Simulation summary

A neutral vacancy on the sulfur sublattice (site 2 of 6) in Sn5S6Se4 [P3m1] (45-site supercell, all Δμ = 0 relative to the elemental phases) was studied in HSE06+D3(BJ) (remark: doubtful: it includes the strain energy of another functional's geometry), where its defect formation energy equals 1.85 eV.
Ti6VRh5 [Cmmm] was studied in MACE-MPA-0 (machine-learned potential), where its lowest zone-centre optic mode frequency (negative when imaginary) equals 91.18 cm-1.
Within EAM (force field), the (100) facet of W2Mo intermetallic [I4/mmm] (11.0-Å-thick slab) is found to have a γ_surf of 2.84 J/m².
The (100) surface of Ta5Mo [C2/m] (14.7 Å film) was studied in r2SCAN, where its mean nearest-neighbour distance equals 2.749 Å, its distance between the top and bottom atomic planes of the slab equals 12.74 Å and its minimum distance between any two atoms equals 2.669 Å.
Within r2SCAN, the (010) facet of Sc2VC2 (scandium vanadium carbide) [C2/c] (4.8-Å-thick slab) is found to have an average DOS within approximately ±0.2 eV of the Fermi level of 0.890 states/eV per atom.
A neutral Ca interstitial in Ba2Ca2PBiO [I4mm] (35-atom cell) was studied in AM05 (remark: doubtful), where its total spin moment per cell equals 0.000 μ_B.
A sheet of HgTeSe2 [C2/m] (3 layers) was studied in r²SCAN+D3(BJ), where its calculated smallest valence-to-conduction band gap at the same k-point equals 0.896 eV.
A neutral Y vacancy in YAlGe [I4/mmm] (30-atom cell, from the pure elements) was studied in r2SCAN (remark: doubtful), where its defect formation energy equals 2.95 eV.
the (010) PtSbSe surface [Pmn2_1] (15.5-Å-thick slab) was studied in BEEF-vdW, where its average DOS within approximately ±0.2 eV of the Fermi level equals 0.497 states/eV per atom.
Nb substituting for Ti in Zr2TiGeO8 [C222] (1 in 4) was studied in PBEsol, where its total spin moment per cell equals 1 μ_B and its largest atomic spin magnetic moment equals 0.210 μ_B.
Within r²SCAN+SOC, a neutral silicon antisite on the molybdenum site (6-fold site) in Mo10Si5P [C2] (32-site supercell, all Δμ = 0 relative to the elemental phases) is found to have a defect formation energy of 0.77 eV.
The (001) facet of V2Pt intermetallic [I4/mmm] (11.8-Å-thick slab) was studied in PBEsol, where its work function equals 4.97 eV.
Within LDA, the (11-20) facet of MgVN2 (magnesium vanadium nitride) [R-3m] (5.8-Å-thick slab) is found to have an average DOS within approximately ±0.2 eV of the Fermi level of 0.549 states/eV per atom and a largest atomic spin magnetic moment of 0.000 μ_B.
Within r²SCAN+D3(BJ)-ATM, a neutral vacancy on the potassium sublattice (site 2 of 2) in CsRbK2Cl4 (cesium rubidium potassium chloride) [P2/m] (32-site supercell, all Δμ = 0 relative to the elemental phases) is found to have a defect formation energy of 6.01 eV.
RbLi2BiCl6 (rubidium lithium bismuth chloride) [R-3] was studied in r2SCAN, where its E_f equals -1.76 eV atom⁻¹.
A (110)-cut slab of LaY4Au5 intermetallic (ca. 10 Å thick, outermost gold exchanged for copper) was studied in HSE06, where its average DOS within approximately ±0.2 eV of the Fermi level equals 0.737 states/eV per atom.
Within LDA, a neutral Ti interstitial in TiSn4S10 [P-3m1] (45-atom cell, from the pure elements) (remark: doubtful: it includes the strain energy of another functional's geometry) is found to have a defect formation energy of -2.04 eV.
Within SCAN+rVV10, a scandium-on-hafnium substitution in HfTe5 (hafnium pentatelluride) [Cmcm] (substituted fraction x = 1/6) is found to have a calculated energy separation between the highest filled and lowest empty states of 0.000 eV.
The (110) facet of Zr3Ti2Zn intermetallic [P4/mmm] (6.4-Å-thick slab) was studied in r2SCAN, where its work function equals 3.91 eV.
The (110) facet of ScPdAg intermetallic [I4mm] (9.7-Å-thick slab) was studied in PET-OMat-S (machine-learned potential), where its γ_surf equals 1.03 J/m².
Within HSE06, the (110) surface of InGaSb2 [Pmc21] (11.6 Å film) is found to have a CBM depth below vacuum of 3.76 eV.
Within HSE06+D3(BJ), Hf3TiS5Se3 [Cm] is found to have an electron effective mass m* of 0.66 m_0.
Within PBEsol, the (010) BaPtAuBiSb surface [P2_1/m] (4.8-Å-thick slab) is found to have an average DOS within approximately ±0.2 eV of the Fermi level of 0.458 states/eV per atom.
A neutral palladium antisite on the tin site (site 2 of 3) in Sr2PdCu3Sn4 intermetallic [P-4m2] (30-atom supercell) was studied in BLYP, where its average DOS within approximately ±0.4 eV of the Fermi level equals 0.440 states/eV per atom.